LDA run on monoclinic P21/c-phase HfO2 containing Ce on 12.5% of the cation sites, with the dopants filling one cation plane and then the adjacent one, normal to the polar phase's c axis, stress-free, Hf28Ce4O64 cell finished: direction-averaged clamped-strain static permittivity = 19.2, lowest eigenvalue of the clamped static dielectric tensor = 16.1, intermediate principal static κ at fixed strain = 19.8, largest principal static ε_r at constant strain = 21.7